Formula; Symmetry; System; Functional; Density of states within about 0.4 eV of the Fermi level [states/eV per atom]
triclinic Ta2V2C3; P-1, no. 2; hafnium replacing tantalum, 1 out of 10; vdW-DF3-opt1; 0.500